Computed values

Within B3LYP-D4/C-PCM with 12 explicit outer waters, [Ga(H2PO4)2(H2O)4]⁺(aq) (octahedral, singlet, ligand bound by 2 phosphoryl O, protonated at phosphoryl O ×4; ligand, in any protonation state: phosphate) is found to have a mean length of the Ga–O bonds to the ligand's phosphoryl donors of 1.946 angstrom, a d_avg(Ga–OH₂) of 2.029 angstrom, a number of H-bonds donated by the solute to the outer waters of 9 and a count of accepted hydrogen bonds from outer-sphere water of 6.